crystal  symmetry  system  functional  E_surf [J m⁻²]
Rb2SiS3  C2/m  (110)-oriented surface  DFT (r2SCAN)  0.20